Ni3In [Pm-3m] by DFT-PBEsol -> atomic volume 12 A^3/atom
TaNbN₂ [No. 187], P-6m2 order with 62% unlike pairs by PET-MAD-S 1.6 (machine-learned potential) -> heat of formation -1.4 eV/atom